DFT results

[r²SCAN+rVV10] BaTiO3 (11-20) (R3m) covered by MgMoN2 (10-12) (P6_3/mmc): work of separation (WoS) = 1.50 J m⁻², shortest nearest-neighbour distance across the interface = 1.93 angstrom, interfacial dipole = 0.866 eV
[r²SCAN+rVV10] Cmcm ZrSi2(010) on Pm-3m CsPbBr3(100) (remark: this method failed a lab check: work of separation): work of separation (WoS) = 1.48 J m⁻²
[r2SCAN] C2SiTi3 MAX phase: total magnetic moment per atom = 0.00 μB/atom
[r²SCAN+rVV10 with HSE06 band edges] P42/mnm SnO2(100) on P31c Si3N4(10-10): VBO (SnO2 − Si3N4) = -1.67 eV, CBO (SnO2 − Si3N4) = -4.96 eV
[r²SCAN+rVV10 with HSE06 band edges] Pb(111) on Mg-ended KMgF3(001) (cubic perovskite structure): electron injection barrier = 4.28 eV
[r²SCAN+rVV10] P42/mmc PtS(100) on P63/mmc InSe(0001), fit 2: work of separation (WoS) = 0.665 J m⁻², shortest nearest-neighbour distance across the interface = 2.42 angstrom, interfacial dipole = 0.833 eV
[r²SCAN+rVV10] RuSe2 (100) (Pa-3) covered by YPd3 (100) (Pm-3m): shortest nearest-neighbour distance across the interface = 2.48 angstrom, interfacial dipole = -1.01 eV
[r²SCAN+rVV10] BaSnO3 (100) (Pm-3m) covered by CuI (10-10) (P6_3mc): work of separation (WoS) = 0.585 J m⁻², shortest nearest-neighbour distance across the interface = 1.95 angstrom, interfacial dipole = 0.626 eV
[r²SCAN+rVV10 with HSE06 band edges] Mo (110)/In2O3 (110) (bixbyite type) stack: electron injection barrier = -0.493 eV
[HSE06+SOC] Si0.1875Ge0.71875Sn0.09375/Ge on Ge(001): CBO (Ge − Si0.1875Ge0.71875Sn0.09375) = -0.00776 eV, VBO (Si0.1875Ge0.71875Sn0.09375 − Ge) = 0.0170 eV, computed bandgap of Si0.1875Ge0.71875Sn0.09375 = 0.707 eV, computed bandgap of Ge = 0.716 eV
[r²SCAN+rVV10] MoP (10-10) (P-6m2) covered by PtIn2 (111) (Fm-3m): work of separation (WoS) = 1.49 J m⁻², shortest nearest-neighbour distance across the interface = 2.49 angstrom, work function difference (PtIn2 minus MoP) = -1.14 eV
[r²SCAN+rVV10 with HSE06 band edges] AlInAs2 (001) (P-4m2) [zincblende (100)]/SmSF (001) (P4/nmm) heterostructure (remark: 4f levels left out): VBO (AlInAs2 − SmSF) = 2.02 eV, CBO (AlInAs2 − SmSF) = 1.38 eV
[r²SCAN+rVV10] Fm-3m Ir(100) on R-3m B6P(10-11), fit 3: shortest nearest-neighbour distance across the interface = 2.17 angstrom, interfacial dipole = -0.203 eV
[r²SCAN+rVV10 with HSE06 band edges] IrSi (101) (Pnma) contact to MgO (100) (Fm-3m) (remark: this method failed a lab check: a barrier's change between two metals on one substrate): electron injection barrier = 3.49 eV, hole injection barrier = 3.21 eV
[HSE06+SOC] Al0.125Ga0.875As/AlAs0.1875P0.8125 on GaAs(001): CBO (AlAs0.1875P0.8125 − Al0.125Ga0.875As) = -0.353 eV, VBO (Al0.125Ga0.875As − AlAs0.1875P0.8125) = 0.768 eV, computed bandgap of Al0.125Ga0.875As = 1.44 eV, computed bandgap of AlAs0.1875P0.8125 = 1.85 eV
[r2SCAN] Lu3Si/HfO2 stack (remark: a learned potential made the glass): Φ_m,vac (separated metal slab) = 3.14 eV, work of adhesion W_ad for rigid separation = 3.92 J m⁻²
[r²SCAN+rVV10] TaN (11-20) (P-6m2) covered by FeNi3 (111) (Pm-3m): work of separation (WoS) = 3.85 J m⁻², shortest nearest-neighbour distance across the interface = 1.94 angstrom, work function difference (FeNi3 minus TaN) = 0.381 eV
[r²SCAN+rVV10] InP (100) (F-43m) covered by Cu2GeTe3 (010) (Imm2), fit 2: shortest nearest-neighbour distance across the interface = 2.23 angstrom, interfacial dipole = -0.858 eV
[r²SCAN+rVV10] LiNbO2 (0001) (P6_3/mmc) covered by Au (111) (Fm-3m): shortest nearest-neighbour distance across the interface = 2.80 angstrom, interfacial dipole = 3.66 eV
[r²SCAN+rVV10] Ca(OH)2 on BiBrTe: interlayer binding energy = 11.1 meV/Å², interlayer spacing = 2.49 angstrom, interfacial dipole = -0.175 eV
[r²SCAN+rVV10] Ibam Na3AgO2(110) on Pm-3m BaZrO3(100): work of separation (WoS) = 1.91 J m⁻², shortest nearest-neighbour distance across the interface = 1.99 angstrom, interfacial dipole = -1.84 eV
[r²SCAN+rVV10] CsF (100) (Fm-3m) covered by ZnSnSb2 (100) (I-42d): work of separation (WoS) = 0.0926 J m⁻², shortest nearest-neighbour distance across the interface = 3.76 angstrom, interfacial dipole = 0.0853 eV
[r²SCAN+rVV10] TiN (100) (Fm-3m) covered by YAg (110) (Pm-3m): work of separation (WoS) = 1.85 J m⁻², shortest nearest-neighbour distance across the interface = 2.38 angstrom, work function difference (YAg minus TiN) = 0.630 eV
[r²SCAN+rVV10] Sr4P2O (001) (I4/mmm) covered by KPrO2 (10-14) (R-3m): work of separation (WoS) = 0.692 J m⁻², shortest nearest-neighbour distance across the interface = 2.45 angstrom, interfacial dipole = -1.37 eV